Calculated properties

[r2SCAN+rVV10] (0001) surface of α (corundum, R-3c) Al2O3, with water at a chemical potential of -1.5 eV from a free molecule's energy at 0 K, lowest termination found (remark: this method missed its lab check): surface energy = 1.93 J/m²
[HSE06+D3(BJ)//r2SCAN+rVV10] adsorbed titanium cluster of 2 atoms on clean GaN(10-10), lowest-lying isomer found, unreacted with the support (remark: the same calculation in r2SCAN+rVV10 missed its lab check; rests on an intact structure that is metastable against reacting with the surface): binding energy per atom against isolated adatoms (positive if bound) = 0.28 eV, energy to detach one atom as an isolated adatom = 0.56 eV, binding energy per atom against free atoms (positive if bound) = 4.42 eV
[rev-vdW-DF2//r2SCAN+rVV10] SiO2(101) surface (α-cristobalite) bearing 4.9 OH/nm² as single silanols, reaction O-SiH(NMe2)2* + OH → O-Si(NMe2)2(OH)* + H (ligand's substitution by a radical; following O-H* + SiH(NMe2)3 → O-SiH(NMe2)2* + HNMe2; the grafted Si is bonded to one O of the surface), slab model with a 1.63 nm² lateral cell (remark: not checked against measurements; a higher saddle may lie on the way; depends on whether the radical takes a hydrogen bond): transition-state energy (relative to the separated reactants) = -1.78 eV, reverse barrier (from the adsorbed products) = 0.00 eV, overall barrier (largest rise from any state to a later one, desorption included) = 0.27 eV
[DFT (r2SCAN)] amorphous InGaZnO4 of low density (5.53 g/cm³), O atom (bonded to 1 In, 2 Ga and 1 Zn; 3.12 Å from the defect) at interstitial H (charge -1; as H on metal; nearest metals In at 1.9 Å, In at 2.0 Å, Zn at 2.2 Å, Ga at 3.2 Å and Zn at 3.3 Å) (remark: such values missed their lab check; a learned potential made the glass; usually not the lowest form at this charge): quadrupole coupling C_Q of ¹⁷O = 2.36 MHz, field-gradient asymmetry η = 0.21
[DFT (r2SCAN)] wurtzite beryllium monoxide, substitutional vanadium on the beryllium site (remark: may be far off, from a poor partition): Bader charge of the V atom (defect charge -3) = 0.47 e
[DFT (r2SCAN)] orthorhombic Pca2_1 Hf0.5Zr0.5O2 with Y and Sc on 6.25% and 6.25% of the cation sites and compensating V_O on 3.12% of the O sites, stress-free, one Hf14Zr14Y2Sc2O62 SQS, homogeneous ferroelectric reversal along the tetragonal-mediated path (remark: not checked against measurements; the polar phase is strongly distorted; probably an upper bound): switching barrier = 24.6 meV per formula unit
[r2SCAN on HSE06 geometries] baddeleyite-type hafnium(IV) oxide, Co_i defect, charge +2, spin 1/2, about Ci symmetry, nucleus: Hf with 7 O at 2.02 to 2.27 Å, 4.69 Å from the atom with the most spin, mean of 2 alike (remark: hardly checked against measurements for such a metal; the isotropic part lacks core polarization): isotropic ¹⁷⁷Hf hyperfine coupling a = 3.12 MHz, axial ¹⁷⁷Hf hyperfine coupling b (A∥ = a + 2b) = 0.52 MHz
[PBE0-D3(BJ)//ωB97X-D3(BJ)] pre-reactive complex for gas-phase ligand exchange between Al(CH3)2Cl and AlI3 to form Al(CH3)2I and AlClI2, spin multiplicity 1 (remark: not checked against measurements): enthalpy at 298 K relative to the separated reactants = -96.1 kJ/mol